First-principles data

Compound, Space group, Case, Method, Result, measured
LaZrMn4, F-43m, 1 + 1 superlattice, PBEsol, volumetric mass density 8.204 g/cc; average nearest-neighbor distance 2.657 Å; a-axis lattice constant 7.141 Å; average distance d_avg from Zr to the 16 nearest atoms 2.992 Å; average distance d_avg from La to the 16 nearest atoms 2.995 Å, -
CMo2, P-3m1, -, r2SCAN, volumetric mass density 9.008 g/cc; average nearest-neighbor distance 2.114 Å; a-axis lattice constant 3.056 Å; c 4.649 Å; average distance d_avg from Mo to the 3 nearest atoms 2.114 Å, "density 9.06 g/cm³ (Mo2C type, hexagonal, x-ray), a = 3.002, c = 4.729 Å (Mo2C type, pseudohexagonal)"
YZrNi2Al, Imm2, -, r2SCAN, volumetric mass density 6.222 g/cc; average nearest-neighbor distance 2.593 Å; a-axis lattice constant 4.067 Å; unit-cell parameter b 5.295 Å; c 8.043 Å; average distance d_avg from Ni to the 10 nearest atoms 2.734 Å, -
In2SeS, Pmn2_1, periodic 2/2 multilayer, r2SCAN, volumetric mass density 5.377 g/cc; average nearest-neighbor distance 2.578 Å; a-axis lattice constant 4.048 Å; unit-cell parameter b 9.580 Å; c 10.85 Å; average distance d_avg from S to the 3 nearest atoms 2.561 Å, -
TiVB2, Pmc2_1, periodic 1/1 multilayer, r2SCAN, volumetric mass density 5.105 g/cc; average nearest-neighbor distance 2.031 Å; a-axis lattice constant 2.992 Å; unit-cell parameter b 4.455 Å; c 5.878 Å; average distance d_avg from Ti to the 7 nearest atoms 2.331 Å, -
B2 RhGa, Pm-3m, -, r2SCAN, volumetric mass density 10.56 g/cc; average nearest-neighbor distance 2.602 Å; a-axis lattice constant 3.005 Å; average distance d_avg from Ga to the 8 nearest atoms 2.602 Å, a = 3.01 Å (CsCl type)
TaTiSi, P4/nbm, 2 + 2 superlattice, r2SCAN, volumetric mass density 9.059 g/cc; average nearest-neighbor distance 2.578 Å; a-axis lattice constant 6.134 Å; c 10.01 Å; average distance d_avg from Ta to the 15 nearest atoms 3.002 Å; average distance d_avg from Ti to the 15 nearest atoms 2.989 Å, -
scheelite-type calcium molybdate, -, -, r2SCAN, volumetric mass density 4.253 g/cc; average nearest-neighbor distance 1.891 Å; a-axis lattice constant 5.236 Å; c 11.39 Å; average distance d_avg from Mo to the 4 nearest atoms 1.780 Å, "density 4.255 g/cm³ (tetragonal, X-ray density), a = 5.23, c = 11.44 Å"
ZrTiO4, Pmma, 2 + 2 superlattice, HSE06, volumetric mass density 4.858 g/cc; average nearest-neighbor distance 2.004 Å; a-axis lattice constant 6.697 Å; unit-cell parameter b 3.113 Å; c 13.32 Å; average distance d_avg from Ti to the 6 nearest atoms 2.002 Å, "ZrTiO4 (orthorhombic, Pbcn): density 5.15 g/cm³ (theoretical density from unit cell)"
TaMoCu3Ni3, P3m1, periodic 2/2 multilayer, r2SCAN, volumetric mass density 10.79 g/cc; average nearest-neighbor distance 2.551 Å; a-axis lattice constant 5.209 Å; c 8.432 Å; average distance d_avg from Mo to the 12 nearest atoms 2.598 Å; average distance d_avg from Ta to the 12 nearest atoms 2.609 Å, -
RuPS, P2_1/c, -, HSE06, volumetric mass density 6.196 g/cc; average nearest-neighbor distance 2.229 Å; a-axis lattice constant 5.688 Å; unit-cell parameter b 5.738 Å; c 5.760 Å; conventional-cell β 110.6 deg, "density 6.04 g/cm³ (arsenopyrite type, 298 K, X-ray density)"
NaAgCdSeS, P3m1, 1 + 1 superlattice, r2SCAN, volumetric mass density 5.155 g/cc; average nearest-neighbor distance 2.708 Å; a-axis lattice constant 4.303 Å; c 7.117 Å; average distance d_avg from Se to the 7 nearest atoms 2.781 Å; average distance d_avg from S to the 7 nearest atoms 2.870 Å, -